Calculated properties

At the LAK level, Ca3Cu2O4Cl2 in I4/mmm shows a density of states within about 0.4 eV of the Fermi level of 0.142 states/eV per atom.
At the SevenNet-l3i5 (machine-learned potential) level, Ba2Ti13O22 in Cmce shows an energy of formation of -2.95 eV/atom.
At the r2SCAN+D3(BJ) level, PdAgZn2 in Fm-3m shows a calculated band gap of 0.00 eV.
At the r2SCAN+SOC level, Ti5Ru in P63/mmc (remark: doubtful: it includes the strain energy of another functional's geometry) shows an energy of formation of -0.18 eV/atom.
At the PBEsol level, Si substituting for Al (next to 2 Al and 6 Au) in La2Au7Al3 in P2/m (1 in 6) shows a substitution energy of 0.53 eV.
At the r2SCAN level, a S-for-P substitution (S_P) (site 1 of 3) in Ca2Ir3RhP4 in C222 (1 out of 12) shows a substitution energy of 0.73 eV.
According to PBEsol, elpasolite Cs2NaErCl6 has a spin polarisation near the Fermi level of -99.98 % and a largest spin moment on one atom of 2.815 μB.
At the HSE06 level, the (11-20) facet of SrAgBi in P63mc (4.9 Å slab) shows an ionization energy of 3.68 eV.
At the LDA level, KH3Cu2P2O8F2 in C2/m shows a calculated widest gap near the Fermi level of 3.023 eV and a calculated gap between filled and empty levels of 0.062 eV.
At the HSE06 level, an Ag-for-Ru substitution (Ag_Ru) in Ti3MoRu2 in P4/mmm (1 out of 8) shows a substitution energy of 2.37 eV.
At the HSE06 level, the (11-20) facet of InCrO2 in R-3m (7.5 Å slab) shows a density of states within about 0.2 eV of the Fermi level of 0.098 states/eV per atom, a spin polarisation near the Fermi level of 3.37 % and a largest spin moment on one atom of 2.633 μB.
According to r2SCAN, an Al-for-In substitution (Al_In) in InGaBAs3 in Imm2 (1 out of 5) has a lattice constant a of 3.830 Å, a lattice constant b of 3.835 Å, a lattice constant c of 17.04 Å, a mean distance from the doped site to its 4 nearest neighbours of 2.434 Å and a change in volume per atom of -1.563 %.
According to PBEsol, CaZrP in P4/nmm has a density of states within about 0.2 eV of the Fermi level of 0.354 states/eV per atom.
According to HISS, the (11-20) surface of Pb2STe in R3m (6.4 Å film) has a calculated band gap of 1.86 eV.
At the r2SCAN level, a Zr-for-Hf substitution (Zr_Hf) in HfNiAuAl in P-3m1 (1 out of 8) shows a substitution energy of -0.11 eV.
According to r2SCAN, a neutral Mo self-interstitial (Mo_i) in TaMoS2Te2 in Pm (24 atoms per supercell) (remark: doubtful: the cells may differ in a second way, such as a distortion that only some of them made, so their differences needn't come from the stated change) has a density of states within about 0.4 eV of the Fermi level of 0.376 states/eV per atom.
According to r2SCAN, neutral antisite Hf on the Ga sublattice (Hf_Ga) (site 3 of 3) in HfGa2 in Cmmm (36 atoms per supercell) has a mean outward shift of the defect site's first shell of neighbours of 0.018 Å and a largest shift of a host atom of 0.122 Å.
According to r2SCAN, the (11-20) facet of LaPdGaAl in R3m (6.4 Å slab) has a surface energy of 1.27 J/m2.
According to HSE06, a Pd-for-W substitution (Pd_W) (site 2 of 2) in TiW2NbO8 in Pmm2 (1 out of 4) has a substitution energy of -1.28 eV.
According to LDA+U, the (010) surface of Mg5VO6 in C2/m (4.5 Å film) (remark: doubtful: it includes the strain energy of another functional's geometry) has a surface energy of 2.54 J/m2.
According to PBEsol, Ta6Mo5Co in Immm has an energy of formation of -0.18 eV/atom.
At the PBEsol+DMFT level, MnPd4Ni4 in I4/mmm shows a largest lasting moment of a d shell in the paramagnet of 3.824 μB and a largest instantaneous moment of a d shell of 3.941 μB.
According to HSE06, Y substituting for Pu in PuIr2 in Fd-3m (1 in 8) has a density of states within about 0.4 eV of the Fermi level of 0.570 states/eV per atom, a spin polarisation near the Fermi level of 27.66 %, a net spin moment of the cell of 34.75 μB and a largest spin moment on one atom of 4.849 μB.
At the r2SCAN+rVV10 level, the (10-10) facet of Ru3Ir2Co in P-3m1 (4.6 Å slab) shows a density of states within about 0.2 eV of the Fermi level of 1.226 states/eV per atom, a spin polarisation near the Fermi level of -6.86 % and a largest spin moment on one atom of 2.043 μB.
According to r2SCAN+rVV10, MnBiAsO5 in P-1 has a largest spin moment on one atom of 4.340 μB.
At the SCAN+rVV10 level, a neutral In-site vacancy (V_In) (site 1 of 4) in In4Al3Sb7 in Cm (42 atoms per supercell) (remark: doubtful: the moment doesn't fit the electron count, so bands are partly filled on this k-mesh) shows a net spin moment of the cell of 0.556 μB and a largest spin moment on one atom of 0.072 μB.
At the r2SCAN level, a neutral Co vacancy (site 3 of 3) in Co3NiGe8 in C2 (36-atom cell) shows a density of states within about 0.4 eV of the Fermi level of 0.328 states/eV per atom.
At the PBEsol level, Cd4Hg3S6Se in Cm shows an energy of formation of -0.45 eV/atom.
According to PBEsol, a (001) film of MnAl2Ge (about 8 Å thick (on the ordered crystal's own axes)) has a work function of 3.75 eV.
According to r2SCAN, a Ga-for-In substitution (Ga_In) (site 1 of 3) in AuInBi in P3m1 (1 out of 12) has a density of states within about 0.4 eV of the Fermi level of 0.384 states/eV per atom.
According to r2SCAN, a neutral Li-site vacancy (V_Li) (6-fold site) in Li4RuH6 in R-3c (44-atom supercell, referenced to the pure elements) has a defect formation energy of 2.83 eV.
According to optPBE-vdW, the (010) facet of Ag2In5Sn in Cm (6.4 Å slab) has a work function of 4.22 eV.